First-principles data

r²SCAN+rVV10//rev-vdW-DF2 predicts that F–P bond scission in PF* to give F* and P* on CsCl-structured RuSi(110) with mixed Ru/Si termination (remark: not checked against measurements) has a reaction energy (each species adsorbed separately) of -0.42 eV.
HSE06 predicts that the complex formed by Ge on the Si site and O on the N site in beta-trisilicon tetranitride in P6$_3$/m, no. 176 (charge 0, spin 1/2, on the N site with 3 Si at a mean 1.73 Å, about Cs symmetry, nucleus: N with 3 Si at 1.75 to 1.76 Å, 2.55 Å from the atom with the most spin) (remark: this charge is never the stable one) has a net p spin on the atom (in its PAW sphere) of 0.041 electrons.
rev-vdW-DF2 gives the reaction Ru(CH2CHCHCH2)(PhEt)* → Ru(PhEt)* + CH2CHCHCH2* on Ru(0001) precovered with 10.1 H per nm² (1.59 nm² cell, PhEt: ethylbenzene) (remark: the barrier may be far too high, as the path may not begin at the reactant's lowest pose; the search may have missed a lower arrangement of the layer; the saddle is mainly another motion than the bond's breaking) a Ru-C distance in the transition state (breaking bond) of 2.98 Å, a magnitude of the transition state's imaginary frequency (rigid slab) of 29 cm-1, a net Bader charge on the adsorbate in the transition state of -0.11 e and a zero-point correction to the forward barrier of -0.04 eV.
PBEsol on rescaled r²SCAN geometries predicts that a free-standing 1.82 nm thick (111) film of Mo in Im-3m (20 atomic layers) has a density of states at the Fermi level of 0.547 states/(eV atom).
rev-vdW-DF2 gives the reaction Al(dmap)I2* → AlI2* + dmap* on Al-terminated θ-CuAl2(001) (dmap: 1-dimethylamino-2-propoxide) (remark: this method puts whole depositions too far uphill) a reaction energy (each species adsorbed separately) of 0.15 eV.
LDA predicts that polar orthorhombic (Pca21) Hf0.5Zr0.5O2 with Al on 3.12% of the cation sites, Ga on 3.12% of the cation sites and compensating vacancies on 1.56% of the O sites (stress-free, one quasi-random Hf15Zr15AlGaO63 cell) (remark: not checked against measurements) has a lattice constant a of 5.182 Å, a lattice constant b of 4.981 Å and a lattice constant c of 5.008 Å.
ωB97M-V//ωB97X-D3(BJ) predicts that the fragmentation pathway [HfCl$_3$(OSiH$_3$)]⁺ → HfCl$_2$(OSiH$_3$) + [Cl]⁺ (gas phase) (remark: not checked against measurements) has a dissociation energy at 0 K of 7.42 eV.
B2GP-PLYP-D3(BJ)//ωB97X-D3(BJ) predicts that the gas-phase dissociative electron attachment e⁻ + SnCl2(CO) → SnCl(CO)⁻ + Cl (remark: not checked against measurements) has a thermochemical threshold energy at 0 K of 2.46 eV.
r2SCAN predicts that N at an interstitial site in monoclinic zirconium oxide in P2$_1$/c, no. 14 (defect charge -1, O site with CN = 3, host d(O–Zr) = 2.05–2.16 Å) (remark: such values missed their lab check) has an initial-state O 1s binding-energy shift from the perfect crystal (one atom 4.4 Å from the defect's centre) of -0.30 eV.
r²SCAN+rVV10 predicts that one N2 molecule in glassy Al$_2$SiO$_5$ (static geometry at the minimum-energy site of one simulation cell, centre 2.39 Å from the closest atom of the guest-free glass, closest contact N···Al = 2.24 Å) (remark: a learned potential made the glass; bonds of the glass change) has a Bader charge of the molecule of -0.07 e, a bond length in the molecule of 1.112 Å, a largest displacement of an atom of the glass of 0.35 Å and a strain energy of the glass of 0.25 eV.
LAK on r²SCAN geometries predicts that a Ga atom (neighbours O at 1.84, 1.85, 1.85 and 1.91 Å; nearest metal Ga at 3.06 Å; 4.77 Å from the defect) at an O vacancy (charge +1; the missing O was bonded to 1 In and 1 Ga; nearest metals Ga at 1.9 Å, In at 1.9 Å, In at 3.2 Å, Zn at 3.5 Å and Zn at 3.9 Å) in a-InGaZnO$_4$ at a low density of 4.75 g/cm³ (remark: a learned potential made the glass; this form is never the stable one in HSE06) has a net s spin on the atom (in its PAW sphere) of 0.001 electrons, a net p spin on the atom (in its PAW sphere) of 0.002 electrons and a net d spin on the atom (in its PAW sphere) of 0.001 electrons.
r2SCAN predicts that gallium(III) arsenide (GaAs) in F-43m, no. 216 (under (001)[110] shear, all other stress components relaxed) has a strain energy (at 21% shear strain) of 172.9 meV/atom, a strain energy (at 24.5% shear strain) of 227.1 meV/atom, a strain energy (at 28% shear strain) of 283.8 meV/atom, a strain energy (at 31.5% shear strain) of 340.4 meV/atom and a strain energy (at 35% shear strain) of 386.7 meV/atom.